{"compound": "GeSi2C2Sn", "space_group": "P3m1", "system": "neutral C antisite on the Ge site, 24 atoms/cell", "method": "DFT (PBE)", "remark": "doubtful", "electronic density of states near the Fermi level (within about 0.4 eV) [states/eV per atom]": 0.133}
{"compound": "D03 Mn3Si", "system": "neutral vacant Mn site (next to 8 Mn), 32 atoms/cell", "method": "r2SCAN meta-GGA", "electronic density of states near the Fermi level (within about 0.4 eV) [states/eV per atom]": 0.825, "spin polarisation near the Fermi level [%]": 25.47, "net spin magnetisation per cell [Bohr magnetons]": 53.59, "maximum spin magnetic moment on a single atom [Bohr magnetons]": 2.940}